Formula & Case & Theory & Remark & Out-of-plane electronic polarizability per area over ε0 (slope of the potential step against the field) [Å] \\
\hline
3L MoSe$_2$ (AbA-BcB-CaC) & sites labeled bottom to top, uppercase for anions, external vertical electric field D/ε0, upward taken as positive, frozen geometry & HSE06 on r²SCAN+rVV10 geometries & not checked against measurements & 16.59 \\
3-monolayer-thick MoS$_2$ film stacked AbA/BcB/AbA & sites labeled bottom to top, uppercase for anions, external vertical electric field D/ε0, upward taken as positive, frozen geometry & rev-vdW-DF2 & not checked against measurements & 15.69 \\
3-layer stack of BN in Ab Bc Ab stacking & sites labeled bottom to top, uppercase for anions, external vertical electric field D/ε0, upward taken as positive, frozen geometry & LDA & not checked against measurements & 6.25 \\
4-layer stack of H-MoTe2 in AbA BcB AbA BcB stacking & sites labeled bottom to top, uppercase for anions, external vertical electric field D/ε0, upward taken as positive, frozen geometry & HSE06 on r²SCAN+rVV10 geometries & not checked against measurements & 25.01 \\
a 4-layer stack of WSe2 in AbA BcB AbA BcB stacking & sites lettered from the bottom, anions in capitals, in an applied vertical field D/ε0, positive upward, atoms held fixed & r²SCAN+rVV10 & not checked against measurements & 22.20 \\
a bilayer of α-In2Se3 (fourfold side down) on α-In2Se3 (fourfold side up) in AcBbA BcCaB stacking & sites lettered from the bottom, anions in capitals, in an applied vertical field D/ε0, positive upward, atoms held fixed & rev-vdW-DF2 & not checked against measurements & 17.34 \\
4-layer stack of InSe in AbbA BccB AbbA BccB stacking & sites labeled bottom to top, uppercase for anions, external vertical electric field D/ε0, upward taken as positive, frozen geometry & LDA & not checked against measurements & 29.34 \\